1. LaF3(0001), reaction La* + 3 F* + 2 H(Me2amd)(g) → La vacancy + LaF(Me2amd)2(g) + 2 HF(g) (Me2amd = N,N'-dimethylacetamidinate) at a top La atom (originally bonded to 9 F), 1.33 nm² cell: RPBE//r²SCAN+rVV10 (remark: r2SCAN+rVV10 missed its lab check on which materials etch) overall ΔE per removed atom 4.41 eV
2. bulk Al2O3 crystal (R-3c), etch reaction 1/2 Al2O3(s) + 3 HCl(g) + TMEDA(g) → AlCl3(TMEDA)(g) + 1.5 H2O(g) (TMEDA = tetramethylethylenediamine): HSE06-D3(BJ)//r²SCAN+rVV10 (remark: only r2SCAN+rVV10 has a lab check's verdict) overall ΔE per removed atom -0.29 eV
3. fluorinated monoclinic ZrO2(-111), with 18.0 F per nm², reaction Zr* + 4 F* + 2 CO(g) → Zr vacancy + ZrF4(CO)2(g) at a top Zr atom (originally bonded to already come out onto the surface, 6.4 Å from its site, and has 6 F), in a rebuilt form of the surface, 1.33 nm² cell: r²SCAN+rVV10 (remark: not checked against measurements; the surface has many rebuilt forms, and lower ones may exist; the surface is metastable, as it has a lower form) overall ΔE per removed atom 1.91 eV
4. bulk ZrF4 crystal (C2/c), etch reaction ZrF4(s) + HCl(g) → ZrF3Cl(g) + HF(g): RPBE//r²SCAN+rVV10 (remark: only r2SCAN+rVV10 has a lab check's verdict) overall ΔE per removed atom 0.61 eV
5. AlOF (amorphous), reaction Al* + 3 F* + HCOOH(g) → Al vacancy + AlF2(HCOO)(g) + HF(g) at a top Al atom (originally bonded to 4 F and 2 O), in a rebuilt form of the surface, 1.39 nm² cell: r²SCAN+rVV10 (remark: this method missed its lab check on which materials etch; one site of one small amorphous model) overall ΔE per removed atom 5.23 eV
6. CoCl2(10-14) with one added CoCl2 unit, reaction Co* + 2 Cl* + TMEDA(g) → CoCl2(TMEDA)(g) (TMEDA = tetramethylethylenediamine) at the added Co atom (originally bonded to 4 Cl), 1.49 nm² cell: RPBE//r²SCAN+rVV10 (remark: not checked against measurements; its electronic state is in doubt) overall ΔE per removed atom -1.08 eV
7. GaF3 (amorphous), reaction Ga* + 3 F* + CH4(g) → Ga vacancy + GaF2(CH3)(g) + HF(g) at a top Ga atom (originally bonded to 5 F), 1.39 nm² cell: RPBE//r²SCAN+rVV10 (remark: r2SCAN+rVV10 missed its lab check on which materials etch; one site of one small amorphous model) overall ΔE per removed atom 2.18 eV
8. HfF4 (amorphous), reaction Hf* + 4 F* + 3 HI(g) → Hf vacancy + HfFI3(g) + 3 HF(g) at a top Hf atom (originally bonded to 6 F), 1.39 nm² cell: r²SCAN+rVV10 (remark: this method missed its lab check on which materials etch; one site of one small amorphous model) overall ΔE per removed atom 3.97 eV